We ran PBEsol on ReAuO4 (I41/a) (remark: without LO-TO splitting) and found that its top optical phonon is 878 cm-1.
When Pt2NI (P-4m2) is calculated with MACE-MPA-0 (machine-learned potential), the volume is 19.3 Å³/atom.
When TiW2ZrSi4 (Pmm2) is calculated with PBE, the density of states within about 0.2 eV of the Fermi level is 0.408 states/eV per atom.
We ran PBEsol on matlockite (PbFCl) (external pressure of 2 GPa) and found that its change in volume is -3.100 %.
When Ga2PBi (R3m) (-2% uniaxial strain along [0001]) is calculated with LDA, the density of states within about 0.2 eV of the Fermi level is 0.110 states/eV per atom, the energy relative to the unstrained cell is 3.148 meV/atom and the uniaxial stress, positive in tension is -2.133 GPa.
We ran LDA on CdSeO3 (Pnma) and found that its calculated smallest direct gap is 3.281 eV.
When a 2D sheet of VAlTe4 is calculated with PBEsol, the net moment is 0.00 μB/atom.
We ran Stillinger-Weber (force field) on Zn5Cd2S6Se (R3m) (remark: without LO-TO splitting) and found that its top optical phonon is 457 cm-1.
We ran r2SCAN on CdSnO3 (R32) (-3% biaxial strain in the (0001) plane) and found that its volume is 12.5 Å³/atom.
We ran PBE+D3(BJ) on SbTaAs2I2 (P3m1) (external pressure of 4 GPa) and found that its calculated band gap is 0.00 eV.
When TbLuTe2 (R-3m) is calculated with PET-OMat-S (machine-learned potential), the bulk modulus is 62 GPa.
We ran PBE on MoW2Zr (P2/m) (external pressure of 10 GPa) and found that its volume is 16.4 Å³/atom.
We ran PBEsol on Pb5Cl2Br8 (P4/n) and found that its bulk modulus is 33 GPa.
When Ge2VSbS5 (P3m1) is calculated with LDA, the net moment is 0.22 μB/atom.
We ran PBE on Bi2O2Se (I4/mmm) ((110) plane strained biaxially by +3.6%) and found that its energy relative to the unstrained cell is 21.31 meV/atom and its mean in-plane stress, positive in tension is 4.515 GPa.
When WNb (I41/amd) ((110) plane strained biaxially by -1%) is calculated with PBE, the density of states at the Fermi level is 0.654 states/eV per atom, the energy relative to the unstrained cell is 3.470 meV/atom and the mean in-plane stress, positive in tension is -3.242 GPa.